Simulation summary

* CuAu$_5$, thin film exposing the (010) face, thickness ≈ 8 Å, indexed as {11-20} in the underlying hexagonal cell: optPBE-vdW density of states within about 0.2 eV of the Fermi level 0.326 states/eV per atom
* Pd3AuSn [C2/c], (001) surface, 4.6 Å film: r2SCAN+SOC density of states within about 0.2 eV of the Fermi level 0.375 states/eV per atom
* CaMg2Cu4, (100) film, about 8 Å thick (on the ordered crystal's own axes): DFT (PBEsol) (remark: doubtful) density of states within about 0.2 eV of the Fermi level 0.353 states/eV per atom
* AlCoIrMg(110) surface [F$\bar{4}$3m, No. 216], film 16.8 angstroms in thickness: r2SCAN meta-GGA (remark: doubtful) density of states within about 0.2 eV of the Fermi level 0.374 states/eV per atom, spin polarisation near the Fermi level -14.15 %, largest spin moment on one atom 1.645 μB
* Zn$_3$Co$_2$Hf$_3$(10$\bar{1}$0) surface [P$\bar{6}$2m, No. 189], film 17.4 angstroms in thickness: vdW-DF3-opt1 density of states within about 0.2 eV of the Fermi level 0.701 states/eV per atom
* InRh$_2$Ba(10$\bar{1}$0) surface [P6$_3$/mmc, No. 194], film 4.0 angstroms in thickness: HSE06 hybrid DFT (remark: doubtful) density of states within about 0.2 eV of the Fermi level 0.823 states/eV per atom
* Pt4Pd3 [Immm]: DFT (PBEsol) density of states within about 0.2 eV of the Fermi level 1.911 states/eV per atom, shear modulus (Hill average) 64.49 GPa, Young's modulus (Hill average) 178.3 GPa, Poisson's ratio (Hill average) 0.382, longitudinal speed of sound in a polycrystal 4.383 km/s, transverse speed of sound in a polycrystal 1.913 km/s
* NbTi$_2$CN$_2$(110) surface [I4mm, No. 107], film 6.4 angstroms in thickness: WC (remark: doubtful) density of states within about 0.2 eV of the Fermi level 0.394 states/eV per atom
* Ni$_3$Mn(0001) surface [P6$_3$/mmc, No. 194], film 6.1 angstroms in thickness: r2SCAN meta-GGA (remark: doubtful) density of states within about 0.2 eV of the Fermi level 0.658 states/eV per atom, spin polarisation near the Fermi level -63.23 %
* Al$_3$Ga$_2$Mg$_2$(110) surface [C2/m, No. 12], film 11.2 angstroms in thickness: DFT (PBEsol) (remark: doubtful) density of states within about 0.2 eV of the Fermi level 0.349 states/eV per atom
* Mo$_6$WNb$_3$(100) surface [P2$_1$/m, No. 11], film 15.0 angstroms in thickness: HSE06 hybrid DFT density of states within about 0.2 eV of the Fermi level 0.506 states/eV per atom
* ordered MgZr$_{0.5}$Ti$_{0.5}$(110) surface [P4mm, No. 99], film 8.4 angstroms in thickness: WC density of states within about 0.2 eV of the Fermi level 1.161 states/eV per atom
* MoSnSe$_3$Te [Pm, No. 6], free-standing 2D crystal, 1 layer thick: r2SCAN meta-GGA density of states within about 0.2 eV of the Fermi level 0.369 states/eV per atom
* PtCsF$_6$ [R$\bar{3}$m, No. 166]: BLYP density of states within about 0.2 eV of the Fermi level 1.654 states/eV per atom
* Cu$_3$Zr(0001) surface [P6$_3$/mmc, No. 194], film 8.4 angstroms in thickness: HISS density of states within about 0.2 eV of the Fermi level 0.604 states/eV per atom
* NbCu2 [I4/mmm], (100) surface, 8.1 Å film: HSE06 hybrid DFT density of states within about 0.2 eV of the Fermi level 0.613 states/eV per atom